First-principles data

Calculations on NaNbS₆ in Cc, monoclinic with DFT-r2SCAN yield a magnetic moment of 0.0 μB/atom. Calculations on TaBeAlSi in I-4m2 with DFT-r2SCAN yield a magnetic moment of 0.0 μB/atom.